According to DFT (r2SCAN), the fcc Cu Σ3(111)[1-10] symmetric tilt GB (coherent twin) with Mo solute (on Cu sites, solute coverage 6.02 atoms/nm²) (remark: the solute's site lies off the boundary plane) has a minimum Mo-Cu internuclear distance of 2.53 Å, a Bader charge of the Mo solute of 0.56 e and an extra boundary-normal displacement of the grains compared with the clean boundary (positive = expansion) of 0.20 Å.